DFT results

compound & space group & system & theory & remark & atomic volume [Å³/atom] \\
\hline
AlB5Sb6 & Pm & - & vdW-DF-C09 & - & 20 \\
Zn2STe & R3m & -0.8% biaxial strain in the (0001) plane & Stillinger-Weber (force field) & - & 24 \\
GaBNP & P-6m2 & - & CHGNet 0.3.0+D3(BJ) (machine-learned potential) & - & 15 \\
NbScO4 & Cmmm & - & SCAN & - & 12 \\
Ga2CCl2 & P-3m1 & - & rVV10 & - & 17 \\
ordered CoS0.5Se0.5 & P-4m2 & - & PBE & - & 17 \\
NiCoSi4 & P4/mmm & +2% uniaxial strain along [001] & PET-OMat-S (machine-learned potential) & - & 13 \\
Mo3WS8 & Imm2 & -2% biaxial strain in the (010) plane & PET-OMat-S+D3(BJ) (machine-learned potential) & - & 17 \\
ordered Ga0.75Al0.25N & P-43m & +1% biaxial strain in the (001) plane & PBEsol & - & 11 \\
Ni3PdSi4 & Pm & +1% uniaxial strain along [100] & GFN1-xTB (tight binding) & doubtful: it relaxed to a cell whose proportions differ from the given one's by over 8% & 14 \\
NbTa2HfC4 & Cmmm & +3% uniaxial strain along [100] & PET-OMat-S (machine-learned potential) & - & 12 \\
MnGeSSe & Pm & - & rev-vdW-DF2 & - & 20 \\
ordered Zr0.4Ti0.6N & C2/m & -1.5% biaxial strain in the (001) plane & PET-OMAD-S (machine-learned potential) & - & 10 \\
Al4CoIr & P4/mmm & - & MACE-MPA-0 (machine-learned potential) & - & 16 \\
Ta6Ti & R-3 & - & PBEsol & - & 17 \\
ZnP4 & P4_12_12 & - & PBEsol & - & 18 \\
HgCd2S2Se & P3m1 & - & PBE & - & 28 \\
B2NP & R3m & - & PBE & - & 9 \\
MgLa2BiO6 & R-3 & at 4 GPa & PBEsol & - & 14 \\
La3Ni4Si4 & Immm & - & PBE & - & 19 \\
Hf3PbSr2O9 & P4/mmm & at 4 GPa & PBE & - & 14 \\
CuKBrI & R3m & at 1.5 GPa & PET-OMAD-S (machine-learned potential) & - & 27 \\
AlGaTe3 & C2/m & - & PBEsol & - & 28 \\
Cu7Mn2P3 & P-3c1 & - & PBE & - & 13 \\